Computed values

r2SCAN+rVV10 predicts that monoclinic ordered Cd₀.₇₅Zn₀.₂₅Te (C2) has a volume of 32.8 Å³ per atom.